orthorhombic Ca3Pt2In (Immm, orthorhombic) | r²SCAN | imaginary part of the interband dielectric function at 3 eV: 10 | imaginary part of the interband dielectric function at 5 eV: 5.1
monoclinic Ce4U2O11 (C2, monoclinic) | r2SCAN+U | total magnetic moment per atom: 0.35 Bohr magnetons per atom